DFT results

We ran r²SCAN on rhombohedral ordered Hf$_{0.5}$Zr$_{0.5}$N (R-3m, #166) and found that its density of electronic states at ε$_{F}$ is 0.31 per eV per atom.
When Y3CrAl3Si2 (P-62m) is calculated with r²SCAN, the rigidity modulus is 72.4 GPa, the Young's modulus E is 172 GPa, the Poisson's ratio σ is 0.19, the calculated density is 4.29 g/cm3, the incompressibility K is 90.8 GPa and the A$_{U}$ is 0.21.
We ran r²SCAN on tetragonal La$_{2}$Zn$_{4}$Al$_{3}$Si (lanthanum zinc aluminum silicide) (P-4m2, #115) and found that its ΔH$_{f}$ is -0.45 eV per atom.
When orthorhombic ZnTeO$_{4}$ (Pnc2, #30) is calculated with r²SCAN, the bulk modulus is 163 GPa.